Computed values

Crystal & Symmetry & Case & Functional & Remark & Result \\
\hline
ordered InP0.5As0.5 & R3m, #160 & ε_[11-20] = +1%, uniaxial & MACE-MPA-0 (machine-learned potential) & - & energy relative to the unstrained cell 0.578 meV/atom; uniaxial stress, positive in tension 0.657 GPa \\
LiSbO2 & P4mm, #99 & ε_[110] = +1.6%, uniaxial & vdW-DF-cx & doubtful: it relaxed to a cell whose proportions differ from the given one's by over 8% & energy relative to the unstrained cell 2.118 meV/atom; uniaxial stress, positive in tension 2.980 GPa \\
ordered K0.5Li0.5TaO3 & Pmm2, #25 & ε_[010] = +0.8%, uniaxial & MACE-MPA-0 (machine-learned potential) & - & energy relative to the unstrained cell 0.738 meV/atom; uniaxial stress, positive in tension 2.259 GPa \\
Cu4Pt & R-3m, #166 & under biaxial strain of +0.5% in the (0001) plane & SevenNet-l3i5 (machine-learned potential) & - & energy relative to the unstrained cell 0.645 meV/atom; mean in-plane stress, positive in tension 1.583 GPa \\
MoV2TaCN3 & P3m1, #156 & under biaxial strain of +2.4% in the (0001) plane & MACE-MPA-0 (machine-learned potential) & - & energy relative to the unstrained cell 19.88 meV/atom; mean in-plane stress, positive in tension 12.76 GPa \\
MnCdSe2 & Cm, #8 & under biaxial strain of -1.6% in the (010) plane & PET-OMat-S (machine-learned potential) & - & energy relative to the unstrained cell 2.641 meV/atom; mean in-plane stress, positive in tension -0.941 GPa \\
ordered Ba0.5Sr0.5ZrO3 & Amm2, #38 & under biaxial strain of +3% in the (010) plane & PBEsol & - & energy relative to the unstrained cell 22.52 meV/atom; mean in-plane stress, positive in tension 7.838 GPa \\
PtHfS2Se2 & Pm, #6 & strained +4.5% in shear between [010] and [100] & LDA & - & energy relative to the unstrained cell 1.783 meV/atom; shear stress 0.618 GPa \\
CuO & - & two-dimensional structure, uniaxial strain ε_yy = +1.2%, y in-plane and ⊥ shortest lattice vector & MACE-MPA-0 (machine-learned potential) & doubtful & energy relative to the unstrained cell 1.236 meV/atom; uniaxial stress, positive in tension 0.862 N/m \\
CuAu-ordered Ga0.5Al0.5As & P-4m2, #115 & under biaxial strain of -1% in the (001) plane & LDA & - & energy relative to the unstrained cell 1.686 meV/atom; mean in-plane stress, positive in tension -1.228 GPa \\
Al4P2BiSb & Pmm2, #25 & uniaxially strained by +2.4% along [010], zero transverse strain & MACE-MPA-0 (machine-learned potential) & - & energy relative to the unstrained cell 4.422 meV/atom; uniaxial stress, positive in tension 2.271 GPa \\
NbFeSe4 & Cm, #8 & under biaxial strain of +0.5% in the (100) plane & LDA & doubtful: it includes the strain energy of another functional's geometry & energy relative to the unstrained cell 1.222 meV/atom \\
ordered CsSnCl1.5Br1.5 & P-4m2, #115 & uniaxially strained by +3.6% along [100], zero transverse strain & PBE & - & energy relative to the unstrained cell 5.920 meV/atom; uniaxial stress, positive in tension 1.334 GPa \\
Al4Hf8CN3 & P-3m1, #164 & under biaxial strain of +3% in the (0001) plane & PBEsol & doubtful & energy relative to the unstrained cell 24.32 meV/atom \\
Mg2AsCl & P3m1, #156 & (0001) in-plane biaxial strain of +2.4%, no out-of-plane cell relaxation & PBE & - & energy relative to the unstrained cell 7.922 meV/atom; mean in-plane stress, positive in tension 2.372 GPa \\
ordered Ba0.5Sr0.5TiO3 & Fm-3m, #225 & under biaxial strain of +2% in the (111) plane & rigid-ion Morse (force field) & - & energy relative to the unstrained cell 11.17 meV/atom; mean in-plane stress, positive in tension 6.929 GPa \\